Simulation summary

tetragonal FeCoAl (I4mm) | r²SCAN | net spin moment 1.37 Bohr magnetons per atom
triclinic C10H8Cl2CuI2N2 (P-1), +0.5% strain applied along the [100] axis | rVV10 | net spin moment 0.04 Bohr magnetons per atom
cubic Co2GaGe (Fm-3m), lattice parameters set to Co2AlGe values | WC | net spin moment 0.29 Bohr magnetons per atom
tetragonal CuCr2S4 (I41/amd), -1% equibiaxial strain in (001) | PBEsol | net spin moment 0.72 Bohr magnetons per atom [experiment: unstrained CuCr2S4 (normal spinel, Fd-3m): saturation moment per atom 0.654 μB]